HSE06 ΔSCF on r²SCAN+rVV10 geometries gives a C atom (bonded to H, O and 2 C) of intact adsorbed AlMe2(OiPr) on (0001)-oriented crystalline SiO2 (α-quartz) with 9.7 geminal surface hydroxyls per nm² (coverage 0.70 per nm²) (remark: its lab check passed, but had no case like this) a C 1s BE (vs. E_vac of the adsorbate-free surface, one-point calibration to experiment) of 291.62 eV.